Relaxed structures from a DFT study of the gas-phase ligand exchange Co(tmeda)Cl2 + SiH(CH3)3 → CoH(tmeda)Cl + SiCl(CH3)3; tmeda: tetramethylethylenediamine

They can include metastable forms and fragments. Learned potentials proposed many of the starting structures.

The products' complex (9 C, 2 Cl, 1 Co, 26 H, 2 N and 1 Si atoms, quartet), relaxed in ωB97X-D3(BJ):
41
pbc="F F F"
Co -0.551 -0.483 1.851
C -2.199 0.58 -0.392
H -2.229 1.541 0.137
H -3.039 0.534 -1.111
H -1.251 0.534 -0.942
N -2.287 -0.511 0.589
C -3.529 -0.391 1.367
H -3.548 -1.161 2.148
H -4.417 -0.485 0.714
H -3.55 0.59 1.862
C -2.202 -1.834 -0.059
H -2.567 -2.578 0.663
H -2.865 -1.882 -0.944
C -0.77 -2.166 -0.466
H -0.397 -1.412 -1.173
H -0.744 -3.142 -0.986
N 0.131 -2.171 0.704
C -0.003 -3.413 1.482
H 0.625 -3.347 2.379
H 0.3 -4.287 0.875
H -1.036 -3.54 1.828
C 1.53 -1.994 0.288
H 1.634 -1.054 -0.269
H 2.168 -1.944 1.181
H 1.866 -2.833 -0.349
Cl -1.244 -1.313 3.812
Cl 1.115 0.758 -2.421
C 0.58 3.319 -0.599
H 0.11 2.703 0.183
H 0.971 4.234 -0.124
H -0.178 3.612 -1.342
Si 1.971 2.372 -1.381
H 0.358 0.825 1.629
C 3.124 1.66 -0.114
H 2.548 1.114 0.649
H 3.86 0.982 -0.573
H 3.672 2.473 0.391
C 2.868 3.369 -2.671
H 3.352 4.243 -2.205
H 3.646 2.767 -3.165
H 2.173 3.732 -3.444
